Q: What does GGA-PBEsol give for RuNi2Pt2Pd (I-4m2)?
A: The energy of mixing from RuPt4Pd and RuNi4Pd in the P4/mmm structure is -35.16 meV/atom, the Poisson's ratio (Hill average) is 0.328, the longitudinal speed of sound in a polycrystal is 5.128 km/s, the transverse speed of sound in a polycrystal is 2.593 km/s and the elastic Debye temperature is 366.3 K.